We ran ωB97M-V/SMD//B3LYP-D4 with 12 explicit outer waters and a learned potential's vibrations on the aqueous conversion of [Cu(C5H8NO2)(H2O)] (T-shaped, singlet, ligand bound by 1 amine N and 1 carboxyl O) to [Cu(C5H8NO2)(H2O)2] (T-shaped, singlet, ligand bound by 1 amine N) (balanced by liquid water; ligand, in any protonation state: L-prolinate) (remark: not checked against measurements; unsure by about 10 kJ/mol) and found that its ΔG⦵ at 25 °C is 13.0 kJ mol⁻¹.
We ran LC-ωPBE-D3(BJ)/SMD//B3LYP-D4 with no outer waters on the aqueous conversion of [TiF(OH)3(H2O)2] (distorted octahedral, singlet) to [TiF(OH)3] (tetrahedral, singlet) (reaction balanced with liquid water) (remark: not checked against measurements) and found that its ΔG⦵ at 25 °C is -15.6 kJ mol⁻¹.
We ran r2SCAN-D4/SMD//B3LYP-D4 with no outer waters on the aqueous conversion of [Hf(SO3)(OH)2(H2O)3] (pentagonal bipyramidal, singlet, ligand bound by 2 O) to [Hf(SO3)(OH)2(H2O)2] (octahedral, singlet, ligand bound by 2 O) (balanced by liquid water; ligand, in any protonation state: sulfite) (remark: not checked against measurements) and found that its ΔG⦵ at 25 °C is -2.7 kJ mol⁻¹.
We ran ωB97M-V/SMD//B3LYP-D4 with 12 explicit outer waters and a learned potential's vibrations on the aqueous conversion of [In(C2H7NO)(H2O)4]³⁺ (octahedral, singlet, ligand bound by 1 alcohol OH and 1 amine N, protonated at coordinated alcohol O) to [In(C2H8NO)(OH)(H2O)5]³⁺ (pentagonal bipyramidal, singlet, ligand bound by 1 alcohol OH, protonated at amine N and coordinated alcohol O) (balanced by liquid water; ligand, in any protonation state: ethanolamine) (remark: not checked against measurements; unsure by about 10 kJ/mol; a structure keeps a stray imaginary mode) and found that its ΔG⦵ at 25 °C is 22.0 kJ mol⁻¹.
We ran ωB97M-V/SMD//B3LYP-D4 with no outer waters on the aqueous conversion of [CdF3(H2O)2]⁻ (distorted trigonal bipyramidal, singlet) to [CdF3(H2O)]⁻ (tetrahedral, singlet) (balanced by liquid water) (remark: not checked against measurements) and found that its ΔG⦵ at 25 °C is -1.7 kJ mol⁻¹.
When the aqueous conversion of [Ge(C2O4)(OH)3(H2O)]⁻ (distorted octahedral, singlet, ligand bound by 2 carboxyl O) to [Ge(C2O4)(OH)3]⁻ (trigonal bipyramidal, singlet, ligand bound by 2 carboxyl O) (balanced by liquid water; ligand, in any protonation state: oxalate) is calculated with PBE0-D3(BJ)/SMD//B3LYP-D4 with no outer waters (remark: not checked against measurements), the ΔG⦵ at 25 °C is -18.2 kJ mol⁻¹.
We ran ωB97M-V/SMD//B3LYP-D4 with no outer waters on the aqueous conversion of [MoO3(C2H4NO2)]⁻ (distorted trigonal bipyramidal, singlet, ligand bound by 1 O on N and 1 carbonyl O, protonated at amide N) to [MoO3(C2H4NO2)(H2O)]⁻ (octahedral, singlet, ligand bound by 1 O on N and 1 carbonyl O, protonated at amide N) (balanced by liquid water; ligand, in any protonation state: acetohydroxamate) (remark: not checked against measurements) and found that its ΔG⦵ at 25 °C is 14.8 kJ mol⁻¹.
We ran ωB97M-V/SMD//B3LYP-D4 with 12 explicit outer waters and a learned potential's vibrations on the aqueous conversion of [TiO(C3H4O4)(H2O)4]²⁺ (octahedral, singlet, ligand bound by 1 carboxyl O, protonated at carboxyl O ×2) to [TiO(C3H4O4)(H2O)5]²⁺ (pentagonal bipyramidal, singlet, ligand bound by 1 carboxyl O, protonated at carboxyl O ×2) (balanced by liquid water; ligand, in any protonation state: malonate) (remark: not checked against measurements; unsure by about 10 kJ/mol) and found that its ΔG⦵ at 25 °C is 30.0 kJ mol⁻¹.